Task: estimate the hybrid DFT (HSE06) result for a Cl substitutional on C next to a Mg substitutional on Si in 4H-silicon carbide (P6_3mc) (4H polytype, charge 0, spin 1/2, on the hexagonal site of C and the quasi-cubic site of Si, about C1 symmetry, nucleus: C with 4 Si at 1.85 to 1.90 Å, 4.36 Å from the atom with the most spin).
Answer: ¹³C hyperfine tensor eigenvalue with the smallest absolute value 26.2 MHz, middle principal component of the carbon-13 HFC tensor (ordered by magnitude) 26.4 MHz, principal ¹³C hyperfine coupling constant of largest magnitude 29.5 MHz and core spin-polarisation contribution to the ¹³C Fermi contact term -0.28 MHz

Q: What does DFT (PBEsol) give for the band of the bend of OH bonded to In and Si (one mode per cell) at the reacting site after the step In-O-H* + HfCl4 → In-O-HfCl3* + HCl (earlier: InMe3 binds at O-H and loses Me as CH4, then H2O replaces the grafted group's Me with OH, releasing CH4 (twice)) on α-cristobalite SiO2(101) with 4.9 single silanols per nm² (1.6 nm² cell) (remark: such values missed their lab check in r2SCAN+rVV10; another conformer than in r2SCAN+rVV10; the product may have lower forms)?
A: The harmonic vibrational frequency is 1112 cm^-1.

Q: What does TASK give for missing O atom with H added, near the boundary of amorphous SiO2 on amorphous InGaZnO4 (5.6 Å into the amorphous SiO2 from interface 2) (remark: one site in one model; one charge is only metastable; the same calculation in HSE06 missed its lab check)?
A: The thermodynamic charge-state transition energy (+1/0) measured from the valence band top of amorphous InGaZnO4 is 2.92 eV.

Task: estimate the RPBE//r²SCAN+rVV10 result for the reaction OH(surface) + HF(g) → F(surface) + H2O(g) on GaN(10-10) with 6.1 × 10¹⁴ OH cm⁻² replaced by F, starting from one OH per top Ga and one H per top N (0.99 nm² cell) (remark: not checked against measurements).
Answer: mean energy change of the reaction on going from zero to this coverage -0.32 eV and average ΔE of reaction over the coverage range from 4.1 per nm² to the present coverage -0.31 eV

Q: What does r²SCAN+rVV10 give for one N2 molecule on free-standing graphene with a six-atom hole (one ring) (chemisorbed) (remark: one such state, which may not be the lowest)?
A: The maximum atomic displacement in the sheet is 0.11 Å, the total magnetic moment μ_tot (spin contribution) is 0.00 μB, the size of the largest atomic magnetic moment antiparallel to the main moment, integrated over its PAW sphere is 0.59 μB and the largest on-site moment in the PAW sphere, magnitude is 0.59 μB.

Task: estimate the r²SCAN on r²SCAN+rVV10 geometries result for one HF molecule in vitreous GeS2 (at one cell's bottleneck, centred 3.3 Å from the nearest atom of the undisturbed glass, closest contact H to S 2.70 Å) (remark: not checked against measurements; a learned potential made the glass).
Answer: permeation activation energy E_P (maximum along the most favorable pathway through the glass, measured from the free gas) -0.16 eV and diffusion barrier (highest point on the lowest-barrier path through the glass, relative to the lowest-energy site) 0.39 eV

Task: estimate the transition-state theory on r²SCAN+rVV10 result for a single nitrogen adatom on the clean tantalum-terminated (0001) surface of θ-TaN (remark: this method missed its lab check on barriers; the slab's magnetism may be an artefact; the prefactor is assumed, and may be tenfold off).
Answer: jump rate per path along the easiest diffusion direction at 25 °C 76000 s⁻¹, jump rate per path along the easiest diffusion direction at 100 °C 3.7e+06 s⁻¹, jump rate per path along the easiest diffusion direction at 250 °C 3.4e+08 s⁻¹ and jump rate per path along the easiest diffusion direction at 400 °C 4.4e+09 s⁻¹

Task: estimate the rev-vdW-DF2 result for the band of the bend of OH bonded to Si (2 modes per cell) at the reacting site before the step O-H* + SiMe3(NMe2) → O-SiMe3* + HNMe2 on β-Si3N4(0001) functionalized with OH at 6.0/nm² and NH at 6.0/nm² (1.5 nm² cell) (remark: such values missed their lab check in r2SCAN+rVV10).
Answer: intensity-weighted harmonic frequency ΣI_iω_i/ΣI_i 983 cm^-1

Q: What does r²SCAN + one-dimensional multiphonon theory with HSE06 coupling give for Ga on the As site in gallium(III) arsenide (GaAs) (net spin 1 μB at charge -1 and 0 μB at charge -2) (remark: from an extrapolated curve; other routes probably dominate; such values missed their lab check badly, and real capture can be far faster)?
A: The direct multiphonon hole capture cross-section at 300 K, charge state -2 is 5e-18 cm².

Task: estimate the hybrid DFT (HSE06) result for N on O's site near the interface of Al2O3 on GaN(0001) (1.1 Å into the amorphous Al2O3 from interface 1, the Ga face, (0001), of GaN against Al2O3, at a site bonded to 2 Al + 1 Ga, Fermi level at the VBM of GaN, against N2 molecules and O2 molecules) (remark: one site in one model; includes a wider rearrangement of the stack; not converged with the cell's size; not checked against measurements).
Answer: formation energy (q = +5) 5.04 eV and formation energy (q = +3) 4.25 eV

Task: estimate the DFT (r2SCAN) result for an In atom (bonded to 5 O; to 6 O without the defect; 2.91 Å from the defect) at interstitial H (charge -1; as a hydroxyl; nearest metals Zn at 2.5 Å, Ga at 2.7 Å, In at 2.7 Å, Zn at 2.7 Å and In at 2.9 Å) in amorphous In-Ga-Zn oxide (In:Ga:Zn = 3:1:1) (remark: such values missed their lab check, which had only other elements; a learned potential made the glass; it may ionize in a larger cell; metals trap two of the electrons, and in HSE06 such forms are almost never as stable as charge +1).
Answer: C_Q(¹¹⁵In) -171 MHz and quadrupole asymmetry parameter η 0.36

Task: estimate the r²SCAN molecular dynamics result for the recoil ejection of GeO from the surface of initially clean Ge(100)-p(2×2) (asymmetric dimers) with 1.6 O/nm² added (kick along the outward normal to the group GeO as a whole with ligands that it shared with its neighbours, which has 3 Ge-Ge, 1 Ge-O and 1 O-Ge bonds to the surface and whose Ge lies 0.82 Å below the highest atom, 1.28 nm² cell at 0 K, one trajectory after a recoil of 6.565 eV).
Answer: E_kin,⊥(GeO) at t = 14.96 fs 5.15 eV, E_kin,⊥(GeO) at t = 30.94 fs 3.34 eV, E_kin,⊥(GeO) at t = 51.82 fs 2.04 eV, E_kin,⊥(GeO) at t = 75.73 fs 2.10 eV, E_kin,⊥(GeO) at t = 101.35 fs 1.46 eV and E_kin,⊥(GeO) at t = 135.63 fs 0.71 eV

Q: What does optB88-vdW//rev-vdW-DF2 give for Mo(PF3)5* → Mo(PF3)4* + PF3* on the Mo/N-terminated β-Mo2N(001) surface (remark: this method puts whole depositions too far uphill)?
A: The reaction energy at infinite separation of the adsorbed species is -1.18 eV.

Task: estimate the r²SCAN-D4//ωB97X-D3(BJ) result for gaseous Mo(SiH3O)2(acac)2 (acac: acetylacetonate) (remark: the singlet is spin-contaminated, so the true gap may be twice this).
Answer: singlet–triplet gap (E_S − E_T) 36.6 kJ mol⁻¹

Q: What does a mean-field microkinetic model on rev-vdW-DF2 (worse than guessing on published processes) give for the thermal ALD recipe for Rh on Rh(100) (Rh(acac)(cod)/purge/O3/purge/H2/purge) (doses: 10 Pa for 2 s then 100 Pa for 10 s then 100 Pa for 10 s, with 5 s purges, acac: acetylacetonate, cod: 1,5-cyclooctadiene) (remark: this model missed its lab check; the model has no sink for the precursor's carbon, so any that stays limits growth; saturation is unsure, as dense layers rebuild the surface; no growth of Rh; that may be false, as this functional puts deposition too far uphill)?
A: The net growth per cycle (GPC) of Rh at 100 °C is 0.00 atoms/nm².

Task: estimate the r²SCAN+rVV10 result for a shorted capacitor of polar (Pca21) Hf0.5Zr0.5O2 (111) between Rh(111) electrodes (6 cation planes thick, ordered alloy, fcc Rh strained to fit the film, abrupt single-domain model, polarization counted from cubic fluorite, with 1/2 N added for each outermost cation at its top interface, polarized away from the top interface, at the interface that the polarization points away from) (remark: not checked against measurements).
Answer: interface distance d from the film's terminal cations to the electrode's first atomic layer 3.19 Å, buckling of the first electrode layer 0.39 Å, net Bader charge on the half of the electrode adjacent to the interface 3.93 e/nm², mean Bader charge q_Bader of the film's outermost N -0.83 e, mean Bader charge q_Bader of the film's outermost O -1.23 e and Δz_max of the film's N beyond its outermost cations 2.25 Å

Task: estimate the hybrid DFT (HSE06) result for an As substitutional on Ga in gallium(III) phosphide (GaP) (net spin 1 μB at charge +1 and 0 μB at charge 0).
Answer: E(0/+) - E_VBM 1.17 eV and E_CBM - E(0/+) 1.08 eV

Task: estimate the r²SCAN+rVV10 result for the reaction N2H4(g) → N2H3* + H* (dissociative adsorption; N2H3 goes to the Al atom and H to the N atom) at two bonded surface atoms (bare Al and bare N) on clean (11-20) AlN (1.07 nm² cell) (remark: not checked against measurements).
Answer: pre-reaction adsorption energy (negative = energetically favorable) -2.56 eV, E_rxn of the product vs. separated reactants -2.07 eV and ΔE from isolated reactants to the product in its lowest-energy configuration found -2.52 eV

Q: What does TASK on r²SCAN+rVV10 geometries give for a polar Pca2_1 HfO2(001) slab between the (110) faces of two molybdenum electrodes shorted together (8 cation planes thick, bcc Mo strained to fit the film, abrupt single-domain model, polarization counted from cubic fluorite, with 1/2 N added for each outermost cation at its top interface, polarized away from the top interface) (remark: not checked against measurements)?
A: The out-of-plane electric field E_z inside the film (negative if antiparallel to P) is 2.4 MV/cm.

Task: estimate the PBE0-D3(BJ)/SMD//B3LYP-D4 result for the aqueous cleavage of the Si-Si bond of SiH(OSiH3)(SiH3)-SiH3 (a cluster model of silicon's native oxide) by HF with H3O⁺ (3 further explicit waters, etchant at 1 mol/L, its parts already together, direct path with no adduct) (remark: this method missed its lab check; the change with temperature is unreliable).
Answer: base-10 logarithm of the per-bond Eyring rate in s⁻¹ at 80 °C and a pre-associated etchant concentration of 1 mol L⁻¹ -8.0

Q: What does DFT (r2SCAN) give for a suspended 1.07 nm diameter [2-1-10]-oriented nanowire of hexagonal tantalum disilicide (TaSi2) (P6_222) (30 atoms per repeat, as Ta10Si20, 300 K, current along the wire) (remark: not checked against measurements; partly reconstructed from the ideal cut; magnetic here, unlike the bulk, perhaps spuriously; functionals differ widely on its moments)?
A: The ballistic conductance G_b with E_F shifted by -0.2 eV is 3.67 G₀, the ballistic conductance G_b with E_F shifted by -0.1 eV is 2.80 G₀, the ballistic conductance G_b with E_F shifted by +0.1 eV is 2.23 G₀ and the ballistic conductance G_b with E_F shifted by +0.2 eV is 3.03 G₀.

Task: estimate the r²SCAN+rVV10//rev-vdW-DF2 result for the reaction CH2NC* → CH2* + CN* on Al/Cu-terminated η2-CuAl(001) (axes b < c < a) (remark: not checked against measurements).
Answer: reaction energy at infinite separation of the adsorbed species -0.55 eV

Task: estimate the DFT (PBEsol) result for perovskite BaTiO3 with 4 Ba replaced by La and 4 Ti by Sc in a supercell of 8 formula units (one quasi-random cell, stress-free, space group Cc, pseudocubic axes a ≤ b ≤ c) (remark: not checked against measurements; the cell is polar, so this may be a frozen ferroelectric's response; includes local shifts around the defects).
Answer: ionic polarization calculated from formal charges 17.0 μC/cm2

Task: estimate the RPBE//rev-vdW-DF2 result for CH3C(CH2)OH on Al-terminated NiAl(100) (remark: the same calculation in rev-vdW-DF2 missed its lab check).
Answer: surface binding energy of the adsorbate, E_b (negative if bound) -1.31 eV and formation energy taking CH4(g), H2O(g) and H2(g) as reference states 2.41 eV

Task: estimate the hybrid DFT (HSE06) result for a Zr interstitial in monoclinic zirconium oxide (net spin 0 μB at charge +4 and 1 μB at charge +3) (remark: an unsure charge correction; the host also self-traps holes; such values missed their lab check).
Answer: spectral width of the emission at T = 0 K (h⁺ capture, initial q = +3) 0.52 eV

Task: estimate the r²SCAN+rVV10 result for the etch step (*Si)2(*SiF)SiF + F(g) → (*Si)2SiF2 + *SiF• (F• breaking the Si-Si dimer bond; biaxially strained by -2%) on F-Si(100) surface (2×1, 1 F on each dimer atom) (1.14 nm² cell) (remark: this method missed its lab check on barriers; for an etchant aimed at that atom, though a free one may go elsewhere; no saddle was found; semilocal DFT tends to lower or remove radicals' barriers).
Answer: E_a from the start of the path 0.00 eV

Q: What does DFT (r2SCAN) give for B on the Si site near the interface of HfO2 on Si(001) (3.1 Å into the Si from interface 1, the upper (001) face of Si against HfO2) (remark: one site in one model; shallow levels aren't counted)?
A: The stable charge state throughout the Si band gap is -1 e.

Q: What does RPBE//rev-vdW-DF2 give for the reaction Si3H8* → SiH3SiHSiH3* + H* on Si-terminated CoSi2(111) precovered with 1.3 iPr-amd per nm² (1.49 nm² cell, iPr-amd: N,N'-diisopropylacetamidinate)?
A: The E_a,app (from the gas-phase reactant) is 2.26 eV.

Q: What does r²SCAN-D4//rev-vdW-DF2 give for crystalline Cu4(C3H9O3P)4(O2CCF3)4 (C3H9O3P SMILES: COP(OC)OC) (molecular crystal, space group P-1, 2 formula units per primitive cell, an ordered model of a disordered crystal) (remark: the same calculation in rev-vdW-DF2 missed its lab check on differences between like compounds; melting and decomposition are ignored; this method overstates metal-organics' vapor pressures, on average over tenfold)?
A: The log10 vapour pressure (Pa) at 175 °C is 0.6.

Task: estimate the HSE06 on r²SCAN geometries result for an O atom (bonded to 3 In and 1 Ga; 2.85 Å from the defect) at an O vacancy with one H 3.2 Å away (charge -1; as H on metal; the missing O was bonded to 1 In and 2 Ga; the metals nearest to the vacant site are In at 1.7 Å, Ga at 1.7 Å, Ga at 2.2 Å, Ga at 2.6 Å and Ga at 3.5 Å) in In-Ga-O in the amorphous phase (In:Ga at. ratio 1:1) (remark: such values missed their lab check; a learned potential made the glass; metals trap two of the electrons, and in HSE06 such forms are almost never as stable as charge +1; includes a lasting rearrangement of the glass).
Answer: C_Q(¹⁷O) -2.59 MHz

Q: What does r²SCAN+rVV10 give for Se-doped layered hexagonal ZnO, held flat, with Se on 4.17% of anion sites (stress-free, Zn48O46Se2 cell)?
A: The ECN of Zn is 4.1, the average bond distance of Zn to its bonded neighbors is 2.021 Å, the ECN of O is 4.1, the average bond distance of O to its bonded neighbors is 2.015 Å, the ECN of Se is 4.9 and the average bond distance of Se to its bonded neighbors is 2.328 Å.

Task: estimate the LAK on r²SCAN geometries result for an H atom (neighbours Zn at 1.76 Å (which has 3 O), Zn at 1.78 Å (3 O), Zn at 1.97 Å (3 O); nearest O at 2.75 and 2.84 Å) at an O vacancy holding one H (charge +1; as H on metal; the missing O was bonded to 4 Zn; nearest metals Zn at 1.9 Å, Zn at 2.0 Å, Zn at 2.0 Å, Zn at 2.6 Å and In at 3.0 Å) in amorphous In-Zn oxide (In:Zn = 1:5) (remark: such values missed their lab check, which had only other elements; a learned potential made the glass).
Answer: ²H quadrupole coupling constant C_Q 0.037 MHz and quadrupole asymmetry parameter η 0.55